First-principles data

## Ag1 Ni1 Ti1 (I4mm, no. 107)
DFT (r2SCAN) results
imaginary dielectric function ε2 (interband only) at 3 eV: 21
imaginary dielectric function ε2 (interband only) at 5 eV: 4.9

## In3 Mg8 Pd2 (Cmmm, no. 65)
DFT (r2SCAN) results
imaginary dielectric function ε2 (interband only) at 3 eV: 8.2
imaginary dielectric function ε2 (interband only) at 5 eV: 2.3

## In9 Y3 Zn2 (Immm, no. 71)
DFT (r2SCAN) results
imaginary dielectric function ε2 (interband only) at 0.5 eV: 106
imaginary dielectric function ε2 (interband only) at 0.75 eV: 75
imaginary dielectric function ε2 (interband only) at 1 eV: 63
imaginary dielectric function ε2 (interband only) at 1.25 eV: 44
imaginary dielectric function ε2 (interband only) at 1.5 eV: 37
imaginary dielectric function ε2 (interband only) at 2 eV: 29

## Ba2CmReO6 (Fm-3m, no. 225)
DFT (r2SCAN) results
imaginary dielectric function ε2 (interband only) at 0.5 eV: 0.40
imaginary dielectric function ε2 (interband only) at 0.75 eV: 0.09
imaginary dielectric function ε2 (interband only) at 1 eV: 0.01
imaginary dielectric function ε2 (interband only) at 1.25 eV: 0.00
imaginary dielectric function ε2 (interband only) at 1.5 eV: 0.00
imaginary dielectric function ε2 (interband only) at 2 eV: 1.3

## Ag2 Cl6 K1 Li1 (P1, no. 1)
r2SCAN+rVV10 results
imaginary dielectric function ε2 (interband only) at 0.5 eV: 28
imaginary dielectric function ε2 (interband only) at 0.75 eV: 5.5
imaginary dielectric function ε2 (interband only) at 1 eV: 3.6
imaginary dielectric function ε2 (interband only) at 1.25 eV: 7.2
imaginary dielectric function ε2 (interband only) at 1.5 eV: 3.8
imaginary dielectric function ε2 (interband only) at 2 eV: 2.5

## Co1 Ni1 Zn2 (P4/mmm, no. 123)
DFT (r2SCAN) results
imaginary dielectric function ε2 (interband only) at 3 eV: 11
imaginary dielectric function ε2 (interband only) at 5 eV: 8.4

## Ag1 Pd4 (Immm, no. 71)
DFT (r2SCAN) results
imaginary dielectric function ε2 (interband only) at 0.5 eV: 111
imaginary dielectric function ε2 (interband only) at 0.75 eV: 69
imaginary dielectric function ε2 (interband only) at 1 eV: 42
imaginary dielectric function ε2 (interband only) at 1.25 eV: 32
imaginary dielectric function ε2 (interband only) at 1.5 eV: 25
imaginary dielectric function ε2 (interband only) at 2 eV: 17

## P1 Te1 Zr2 (P6_3/mmc, no. 194)
DFT (r2SCAN) results
imaginary dielectric function ε2 (interband only) at 0.5 eV: 24
imaginary dielectric function ε2 (interband only) at 0.75 eV: 31
imaginary dielectric function ε2 (interband only) at 1 eV: 40
imaginary dielectric function ε2 (interband only) at 1.25 eV: 24
imaginary dielectric function ε2 (interband only) at 1.5 eV: 16
imaginary dielectric function ε2 (interband only) at 2 eV: 9.9

## As3 In1 Pd4 Sr2 (P-4m2, no. 115)
DFT (r2SCAN) results
imaginary dielectric function ε2 (interband only) at 0.5 eV: 66
imaginary dielectric function ε2 (interband only) at 0.75 eV: 40
imaginary dielectric function ε2 (interband only) at 1 eV: 26
imaginary dielectric function ε2 (interband only) at 1.25 eV: 16
imaginary dielectric function ε2 (interband only) at 1.5 eV: 18
imaginary dielectric function ε2 (interband only) at 2 eV: 9.4

## LaAu2AlSi (P4/nmm)
DFT (r2SCAN) results
imaginary dielectric function ε2 (interband only) at 0.5 eV: 49
imaginary dielectric function ε2 (interband only) at 0.75 eV: 30
imaginary dielectric function ε2 (interband only) at 1 eV: 21
imaginary dielectric function ε2 (interband only) at 1.25 eV: 14
imaginary dielectric function ε2 (interband only) at 1.5 eV: 11
imaginary dielectric function ε2 (interband only) at 2 eV: 14

## Ge3 La2 Si1 (Imm2, no. 44)
DFT (r2SCAN) results
imaginary dielectric function ε2 (interband only) at 3 eV: 12
imaginary dielectric function ε2 (interband only) at 5 eV: 10

## Pd4 Sn3 Y2 Zn1 (P-4m2, no. 115)
DFT (r2SCAN) results
imaginary dielectric function ε2 (interband only) at 3 eV: 7.7
imaginary dielectric function ε2 (interband only) at 5 eV: 6.2

## In1 Pt2 Sr1 (R-3m, no. 166)
DFT (r2SCAN) results
imaginary dielectric function ε2 (interband only) at 3 eV: 6.5
imaginary dielectric function ε2 (interband only) at 5 eV: 4.0

## SrCa4Mg2 (Cmmm)
DFT (r2SCAN) results
imaginary dielectric function ε2 (interband only) at 3 eV: 3.0
imaginary dielectric function ε2 (interband only) at 5 eV: 2.2

## Sr2PtAgAl4 (Amm2)
DFT (r2SCAN) results
imaginary dielectric function ε2 (interband only) at 0.5 eV: 57
imaginary dielectric function ε2 (interband only) at 0.75 eV: 45
imaginary dielectric function ε2 (interband only) at 1 eV: 24
imaginary dielectric function ε2 (interband only) at 1.25 eV: 17
imaginary dielectric function ε2 (interband only) at 1.5 eV: 17
imaginary dielectric function ε2 (interband only) at 2 eV: 9.6

## Ga2 Rh1 (Pnma, no. 62)
DFT (r2SCAN) results
imaginary dielectric function ε2 (interband only) at 3 eV: 18
imaginary dielectric function ε2 (interband only) at 5 eV: 13

## Bi1 P3 Sc4 (P6_3/mmc, no. 194)
DFT (r2SCAN) results
imaginary dielectric function ε2 (interband only) at 0.5 eV: 16
imaginary dielectric function ε2 (interband only) at 0.75 eV: 27
imaginary dielectric function ε2 (interband only) at 1 eV: 22
imaginary dielectric function ε2 (interband only) at 1.25 eV: 11
imaginary dielectric function ε2 (interband only) at 1.5 eV: 7.4
imaginary dielectric function ε2 (interband only) at 2 eV: 14

## Ag1 O3 Pt1 (R-3, no. 148)
DFT (r2SCAN) results
imaginary dielectric function ε2 (interband only) at 0.5 eV: 24
imaginary dielectric function ε2 (interband only) at 0.75 eV: 21
imaginary dielectric function ε2 (interband only) at 1 eV: 9.2
imaginary dielectric function ε2 (interband only) at 1.25 eV: 6.4
imaginary dielectric function ε2 (interband only) at 1.5 eV: 4.0
imaginary dielectric function ε2 (interband only) at 2 eV: 2.0

## Ba2 Hf1 S6 V1 (Fm-3m, no. 225)
DFT (r2SCAN) results
imaginary dielectric function ε2 (interband only) at 0.5 eV: 1.9
imaginary dielectric function ε2 (interband only) at 0.75 eV: 2.7
imaginary dielectric function ε2 (interband only) at 1 eV: 4.4
imaginary dielectric function ε2 (interband only) at 1.25 eV: 3.6
imaginary dielectric function ε2 (interband only) at 1.5 eV: 3.5
imaginary dielectric function ε2 (interband only) at 2 eV: 4.7

## Ba2 C1 Ru2 Si2 (C2/m, no. 12)
DFT (r2SCAN) results
imaginary dielectric function ε2 (interband only) at 3 eV: 8.7
imaginary dielectric function ε2 (interband only) at 5 eV: 6.3

## Sc2 Zn1 Zr2 (I4/mmm, no. 139)
DFT (r2SCAN) results
imaginary dielectric function ε2 (interband only) at 3 eV: 14
imaginary dielectric function ε2 (interband only) at 5 eV: 6.5

## Pd5 Se1 (Cmmm, no. 65)
DFT (r2SCAN) results
imaginary dielectric function ε2 (interband only) at 0.5 eV: 80
imaginary dielectric function ε2 (interband only) at 0.75 eV: 63
imaginary dielectric function ε2 (interband only) at 1 eV: 51
imaginary dielectric function ε2 (interband only) at 1.25 eV: 42
imaginary dielectric function ε2 (interband only) at 1.5 eV: 34
imaginary dielectric function ε2 (interband only) at 2 eV: 21

## Co1 Ti5 Zn4 (P4/mmm, no. 123)
DFT (r2SCAN) results
imaginary dielectric function ε2 (interband only) at 3 eV: 15
imaginary dielectric function ε2 (interband only) at 5 eV: 6.4

## Ti2Mn2CoIrGe2 (P-4m2)
DFT (r2SCAN) results
imaginary dielectric function ε2 (interband only) at 0.5 eV: 4.3
imaginary dielectric function ε2 (interband only) at 0.75 eV: 4.9
imaginary dielectric function ε2 (interband only) at 1 eV: 6.6
imaginary dielectric function ε2 (interband only) at 1.25 eV: 11
imaginary dielectric function ε2 (interband only) at 1.5 eV: 16
imaginary dielectric function ε2 (interband only) at 2 eV: 28

## ScMgHf2N (P4/mmm)
DFT (r2SCAN) results
imaginary dielectric function ε2 (interband only) at 3 eV: 12
imaginary dielectric function ε2 (interband only) at 5 eV: 5.3

## L10 PdAu (P4/mmm)
DFT (r2SCAN) results
imaginary dielectric function ε2 (interband only) at 0.5 eV: 30
imaginary dielectric function ε2 (interband only) at 0.75 eV: 29
imaginary dielectric function ε2 (interband only) at 1 eV: 26
imaginary dielectric function ε2 (interband only) at 1.25 eV: 22
imaginary dielectric function ε2 (interband only) at 1.5 eV: 20
imaginary dielectric function ε2 (interband only) at 2 eV: 15

## In1 Ta1 Zr2 (P4/mmm, no. 123)
DFT (r2SCAN) results
imaginary dielectric function ε2 (interband only) at 3 eV: 19
imaginary dielectric function ε2 (interband only) at 5 eV: 14

## La2RuAu (P2/m)
DFT (r2SCAN) results
imaginary dielectric function ε2 (interband only) at 0.5 eV: 26
imaginary dielectric function ε2 (interband only) at 0.75 eV: 24
imaginary dielectric function ε2 (interband only) at 1 eV: 24
imaginary dielectric function ε2 (interband only) at 1.25 eV: 33
imaginary dielectric function ε2 (interband only) at 1.5 eV: 31
imaginary dielectric function ε2 (interband only) at 2 eV: 27

## Ta4Ir5Zn (P4/mmm)
DFT (r2SCAN) results
imaginary dielectric function ε2 (interband only) at 0.5 eV: 44
imaginary dielectric function ε2 (interband only) at 0.75 eV: 23
imaginary dielectric function ε2 (interband only) at 1 eV: 12
imaginary dielectric function ε2 (interband only) at 1.25 eV: 8.2
imaginary dielectric function ε2 (interband only) at 1.5 eV: 9.0
imaginary dielectric function ε2 (interband only) at 2 eV: 18

## Ag1 Ba3 In2 (Cmmm, no. 65)
DFT (r2SCAN) results
imaginary dielectric function ε2 (interband only) at 3 eV: 7.3
imaginary dielectric function ε2 (interband only) at 5 eV: 3.7

## Pd1 Sc1 (Pm-3m, no. 221)
DFT (r2SCAN) results
imaginary dielectric function ε2 (interband only) at 0.5 eV: 2.0
imaginary dielectric function ε2 (interband only) at 0.75 eV: 6.3
imaginary dielectric function ε2 (interband only) at 1 eV: 16
imaginary dielectric function ε2 (interband only) at 1.25 eV: 9.4
imaginary dielectric function ε2 (interband only) at 1.5 eV: 6.2
imaginary dielectric function ε2 (interband only) at 2 eV: 4.6

## VRh2Pt (Amm2)
DFT (r2SCAN) results
imaginary dielectric function ε2 (interband only) at 3 eV: 25
imaginary dielectric function ε2 (interband only) at 5 eV: 7.4